Q: What does DD-PBE0 on HSE06 geometries give for substitutional S on the O site (S_{O}) in InGaZnO4 (space group P2/m) (Ga and Zn ordered in rows, charge +1, spin 1/2, on the O site with 2 Ga and 2 Zn at a mean 2.03 Å, about Cs symmetry, nucleus: In with 6 O at 2.12 to 2.26 Å, 3.38 Å from the atom with the most spin) (remark: this charge is never the stable one; the isotropic part lacks core polarization)?
A: The isotropic part of the ¹¹⁵In hyperfine interaction is -24.3 MHz and the anisotropic ¹¹⁵In hyperfine interaction constant b (A∥ = a + 2b) is -0.59 MHz.

Task: estimate the HSE06 result for substitutional N on the O site (N_{O}) in bixbyite In2O3 (charge +3, spin 1, about C1 symmetry, nucleus: In with 5 O at 2.06 to 2.37 Å and 1 N at 2.32 Å, 2.32 Å from the atom with the most spin) (remark: the isotropic part lacks core polarization).
Answer: isotropic part of the ¹¹⁵In hyperfine interaction -35.6 MHz and anisotropic ¹¹⁵In hyperfine interaction constant b (A∥ = a + 2b) 5.53 MHz